Computed values

Al7 Ca3 Zn2 (R-3m) by r²SCAN -> real permittivity ε′ at 633 nm -9.3, absorptive part ε2 of the complex permittivity for 633 nm light 26